DFT results

| crystal | system | theory | remark | result |
|---|---|---|---|---|
| methylated amorphous SiO2 (a model of SiOCH), with 2.8 Si-CH3 and 1.4 OH per nm² | reaction [C8H17O3P]H* + RuO4 → [C8H17O3P]ORuO2(OH)* at a full inhibitor layer of octylphosphonic acid (bound by OctPO3H2 + OH* → PC8H18O3* + H2O; 0.7 per nm²), 1.45 nm² cell, gas at 10 Pa | transition-state theory on rev-vdW-DF2//r2SCAN+rVV10 | not checked against measurements; one patch of a glass that a learned potential made; the slab may have a lower form; with estimated vibrations | lg(r_net / s⁻¹) per site, competing pathways excluded, T = 150 °C -5.2; lg(r_net / s⁻¹) per site, competing pathways excluded, T = 250 °C -4.1; lg(r_net / s⁻¹) per site, competing pathways excluded, T = 350 °C -3.7 |
| bare (111) face of copper | reaction AlMe2(OiPr) → C5H12AlO* + H* (by C-H scission; AlMe2(OiPr) = isopropoxodimethylaluminium) at a full inhibitor layer of butanethiol (bound by BuSH → C4H9S* + ½ H2; 6.1 per nm²), less one molecule per cell,, 10 Pa gas pressure, 1.48 nm² cell | transition-state theory on optB88-vdW//r2SCAN+rVV10 | not checked against measurements; an unconfirmed saddle; assumes that the H is carried off; the inhibitors move aside, over an unknown barrier; with estimated vibrations | lg(r_net / s⁻¹) per site, competing pathways excluded, T = 150 °C -7.5; lg(r_net / s⁻¹) per site, competing pathways excluded, T = 250 °C -6.4; lg(r_net / s⁻¹) per site, competing pathways excluded, T = 350 °C -5.6 |
| bare (0001) face of ruthenium | reaction Ru(EtCp)(dmpd) → C14H19Ru* + H* (by C-H scission; Ru(EtCp)(dmpd) = (2,4-dimethylpentadienyl)(ethylcyclopentadienyl)ruthenium) at a full inhibitor layer of (dimethylamino)trimethylsilane (bound by SiMe3(NMe2) → SiC5H14N* + ½ H2; 1.9 per nm²), less one molecule per cell,, 10 Pa gas pressure, 1.57 nm² cell | transition-state theory on r2SCAN+rVV10 | not checked against measurements; an unconfirmed saddle; with estimated vibrations | lg(r_net / s⁻¹) per site, competing pathways excluded, T = 150 °C 4.2; lg(r_net / s⁻¹) per site, competing pathways excluded, T = 250 °C 4.1; lg(r_net / s⁻¹) per site, competing pathways excluded, T = 350 °C 4.1 |
| bare (110) face of tungsten | reaction HfCp(NMe2)3 → Hf(C5H5)(NMe2)2* + NMe2* (HfCp(NMe2)3 = (cyclopentadienyl)tris(dimethylamido)hafnium) at a full inhibitor layer of acetylacetone (enol) (bound by Hacac → C5H7O2* + ½ H2; 2.7 per nm²), 10 Pa gas pressure, 1.48 nm² cell | transition-state theory on r2SCAN+rVV10 | not checked against measurements; from a constrained structure, not a true saddle; the final products' energy is unknown; with estimated vibrations | lg(r_net / s⁻¹) per site, competing pathways excluded, T = 150 °C -72.8; lg(r_net / s⁻¹) per site, competing pathways excluded, T = 250 °C -60.3; lg(r_net / s⁻¹) per site, competing pathways excluded, T = 350 °C -51.7 |
| a-TiO₂ with an OH site density of 4.1 sites/nm² | reaction HfCp(OMe)3 → Hf(C5H5)(OMe)2* + OMe* (HfCp(OMe)3 = (cyclopentadienyl)trimethoxohafnium), 10 Pa gas pressure, 1.46 nm² cell | transition-state theory on HSE06-D3(BJ)//r2SCAN+rVV10 | r2SCAN+rVV10 missed its lab check on sticking probabilities; one patch of a glass that a learned potential made; the product can fall back, so it assumes a further step that takes 1 s; the saddle may be that of another motion; with estimated vibrations | lg(r_net / s⁻¹) per site, competing pathways excluded, T = 150 °C -4.7; lg(r_net / s⁻¹) per site, competing pathways excluded, T = 250 °C -3.8; lg(r_net / s⁻¹) per site, competing pathways excluded, T = 350 °C -5.7; lg(r_net / s⁻¹) per site, competing pathways excluded, T = 450 °C -7.5 |
| a-HfO₂ with an OH site density of 6.7 sites/nm² | reaction O-H* + Hf(NMe2)4 → O-Hf(NMe2)3* + HNMe2 (Hf(NMe2)4 = tetrakis(dimethylamido)hafnium) at a full inhibitor layer of methanethiol (bound by MeSH + OH* → CH3S* + H2O; 3.3 per nm²), 10 Pa gas pressure, 1.19 nm² cell | transition-state theory on rev-vdW-DF2//r2SCAN+rVV10 | not checked against measurements; from a constrained structure, not a true saddle; one patch of a glass that a learned potential made; with estimated vibrations | lg(r_net / s⁻¹) per site, competing pathways excluded, T = 150 °C 4.1; lg(r_net / s⁻¹) per site, competing pathways excluded, T = 250 °C 3.4; lg(r_net / s⁻¹) per site, competing pathways excluded, T = 350 °C 1.9 |
| bare (110) face of molybdenum | reaction [C6H17N2Si]* + Mo(NMe2)4 → NMe2* + [C6H17N2Si]Mo(NMe2)3* (Mo(NMe2)4 = tetrakis(dimethylamido)molybdenum) at a full inhibitor layer of bis(dimethylamino)dimethylsilane (bound by SiMe2(NMe2)2 → SiC6H17N2* + ½ H2; 2.0 per nm²), 10 Pa gas pressure, 1.54 nm² cell | transition-state theory on rev-vdW-DF2//r2SCAN+rVV10 | not checked against measurements; a structure isn't fully relaxed; from a constrained structure, not a true saddle; its electronic state is in doubt; the final products' energy is unknown; with estimated vibrations | lg(r_net / s⁻¹) per site, competing pathways excluded, T = 150 °C -45.0; lg(r_net / s⁻¹) per site, competing pathways excluded, T = 250 °C -37.5; lg(r_net / s⁻¹) per site, competing pathways excluded, T = 350 °C -32.3 |
| β-Si3N4(0001) with 6.0 OH and 6.0 NH per nm², carrying the product of O-H* + MoOF4 → O-MoOF3* + HF | reaction MoOF3* + H2 → MoHF3(OH)*, 10 Pa gas pressure, 1.50 nm² cell | transition-state theory on HSE06-D3(BJ)//r2SCAN+rVV10 | not checked against measurements; the precursor's own reaction is doubtful; the product can fall back, so it assumes a further step that takes 1 s; the slab has a lower form; with estimated vibrations | lg(r_net / s⁻¹) per site, competing pathways excluded, T = 150 °C -25.9; lg(r_net / s⁻¹) per site, competing pathways excluded, T = 250 °C -23.1; lg(r_net / s⁻¹) per site, competing pathways excluded, T = 350 °C -21.3; lg(r_net / s⁻¹) per site, competing pathways excluded, T = 450 °C -20.0 |
| Cu₂O(100) surface bearing 5.6 bridging OH groups per nm², representing the native oxide of copper | reaction [C2H3O2]* + Hf(NMe2)4 → NMe2* + [C2H3O2]Hf(NMe2)3* (Hf(NMe2)4 = tetrakis(dimethylamido)hafnium) at a full inhibitor layer of acetic acid (bound by AcOH + OH* → C2H3O2* + H2O; 5.6 per nm²), 10 Pa gas pressure, 1.43 nm² cell | transition-state theory on rev-vdW-DF2//r2SCAN+rVV10 | not checked against measurements; an unconfirmed saddle; in the adsorbed product the ligand only bridges to the surface; the product can fall back, so it assumes a further step that takes 1 s; with estimated vibrations | lg(r_net / s⁻¹) per site, competing pathways excluded, T = 150 °C -24.4; lg(r_net / s⁻¹) per site, competing pathways excluded, T = 250 °C -23.5; lg(r_net / s⁻¹) per site, competing pathways excluded, T = 350 °C -22.9 |
| clean TiN(100) surface | reaction [C5H7O2]* + HfCl4 → Cl* + [C5H7O2]HfCl3* at a full inhibitor layer of acetylacetone (enol) (bound by Hacac → C5H7O2* + ½ H2; 3.4 per nm²), 10 Pa gas pressure, 1.78 nm² cell | transition-state theory on r2SCAN+rVV10 | not checked against measurements; an unconfirmed saddle; other bonds change too; the product can fall back, so it assumes a further step that takes 1 s; with estimated vibrations | lg(r_net / s⁻¹) per site, competing pathways excluded, T = 150 °C -14.9; lg(r_net / s⁻¹) per site, competing pathways excluded, T = 250 °C -14.6; lg(r_net / s⁻¹) per site, competing pathways excluded, T = 350 °C -14.3 |
| 2×1-reconstructed Si(100) with both atoms of each dimer terminated by one H apiece | reaction RuCp2 → Ru(C5H5)* + C5H5* (with further changes of bonds, opening one of the surface's Si-Si bonds; RuCp2 = bis(cyclopentadienyl)ruthenium), 10 Pa gas pressure, 1.18 nm² cell | transition-state theory on optB88-vdW//r2SCAN+rVV10 | r2SCAN+rVV10 missed its lab check on sticking probabilities; a higher saddle may lie on the way; other bonds change too; the product can fall back, so it assumes a further step that takes 1 s; the saddle covers only part of the step; with estimated vibrations | lg(r_net / s⁻¹) per site, competing pathways excluded, T = 150 °C -27.3; lg(r_net / s⁻¹) per site, competing pathways excluded, T = 250 °C -24.5; lg(r_net / s⁻¹) per site, competing pathways excluded, T = 350 °C -22.6; lg(r_net / s⁻¹) per site, competing pathways excluded, T = 450 °C -21.2 |
| hydroxylated monoclinic ZrO₂ (1̄11) surface with a bridging OH density of 4.5 nm⁻² | reaction Ru(chd)(CO)3 → Ru(chd)(CO)2* + CO (Ru(chd)(CO)3 = tricarbonyl(1,3-cyclohexadiene)ruthenium), 10 Pa gas pressure, 1.33 nm² cell | transition-state theory on rev-vdW-DF2//r2SCAN+rVV10 | this method missed its lab check on sticking probabilities | lg(r_net / s⁻¹) per site, competing pathways excluded, T = 150 °C -10.2; lg(r_net / s⁻¹) per site, competing pathways excluded, T = 250 °C -8.6; lg(r_net / s⁻¹) per site, competing pathways excluded, T = 350 °C -7.4; lg(r_net / s⁻¹) per site, competing pathways excluded, T = 450 °C -6.6 |
| a-Al₂O₃ with an OH site density of 7.2 sites/nm² | reaction Mo(C6H6)2 → Mo(C6H6)* + C6H6 at a full inhibitor layer of acetic acid (bound by AcOH + OH* → C2H3O2* + H2O; 5.4 per nm²), less one molecule per cell,, 10 Pa gas pressure, 1.11 nm² cell | transition-state theory on rev-vdW-DF2//r2SCAN+rVV10 | not checked against measurements; a lower path may exist; a structure isn't fully relaxed; an unconfirmed saddle; one patch of a glass that a learned potential made; the reference layer relaxed to a lower form; the separated products may be too high; the slab has a lower form; with estimated vibrations | lg(r_net / s⁻¹) per site, competing pathways excluded, T = 150 °C -23.1; lg(r_net / s⁻¹) per site, competing pathways excluded, T = 250 °C -18.1; lg(r_net / s⁻¹) per site, competing pathways excluded, T = 350 °C -14.6 |
| amorphous Ta2O5 with 4.7 OH per nm² | reaction O-H* + HfCl4 → O-HfCl3* + HCl at a full inhibitor layer of bis(dimethylamino)dimethylsilane (bound by SiMe2(NMe2)2 + H* → SiC4H12N* + C2H7N; 3.1 per nm²), 1.27 nm² cell, gas at 10 Pa | transition-state theory on rev-vdW-DF2//r2SCAN+rVV10 | not checked against measurements; an unconfirmed saddle; one patch of a glass that a learned potential made; the separated products may be too high; the slab has a lower form; with estimated vibrations | lg(r_net / s⁻¹) per site, competing pathways excluded, T = 150 °C -15.3; lg(r_net / s⁻¹) per site, competing pathways excluded, T = 250 °C -12.8; lg(r_net / s⁻¹) per site, competing pathways excluded, T = 350 °C -11.0 |